Calculated properties

vdW-DF2 run on tBuSH adsorbed on bare Cu(111), coverage 1.14 per nm², intact finished: shortest bond from adsorbate S to surface Cu = 2.59 Å